DFT results

intermetallic Ti6CuGa [P4/mmm, no. 123] / r²SCAN / formation energy -0.16 eV/atom
intermetallic La2ScIn3 [P4/mmm, no. 123] / r²SCAN / formation energy -0.60 eV/atom
intermetallic Y2Al [Pnma, no. 62] / r²SCAN / formation energy -0.34 eV/atom
CrBaAsO6 [P312, no. 149] / r2SCAN+U / formation energy -2.07 eV/atom
Hf4Zr3N8 [C2/m] / r²SCAN / formation energy -1.89 eV/atom
K4WO5 [P-1] / r²SCAN / formation energy -2.13 eV/atom
yttrium palladium platinum boride (Y2Pd4Pt2B) [P4/mmm, no. 123] / r²SCAN / formation energy -0.90 eV/atom
Cs6H3IBr2 [C2/m] / r2SCAN+rVV10 / formation energy -1.09 eV/atom
ruthenium trioxide [P6_322, no. 182] / r²SCAN / formation energy -0.83 eV/atom
LaMgCu2Zn2 [P-3m1] / r²SCAN / formation energy -0.23 eV/atom
MgFeGa4O8 [Cm] / r2SCAN+U / formation energy -2.19 eV/atom
intermetallic WMo2 [Cmmm, no. 65] / r²SCAN / formation energy 0.00 eV/atom